Within r²SCAN+rVV10, the reaction O-SiH(NMe2)2* + H → O-Si(NMe2)2* + H2 (hydrogen abstraction by a radical; following O-H* + SiH(NMe2)3 → O-SiH(NMe2)2* + HNMe2; the grafted Si is bonded to one O of the surface) on α-cristobalite SiO2(101) with single silanols (one OH per surface Si) at 4.9 per nm² (surface cell area 1.63 nm²) (remark: not checked against measurements) is found to have an E_ads before reaction (negative = bound) of -0.05 eV, an energy of reaction between isolated reactants and isolated products of -0.55 eV, a pre-desorption reaction energy, from separated reactants to adsorbed products of -0.59 eV and a desorption energy of the gaseous product of 0.04 eV.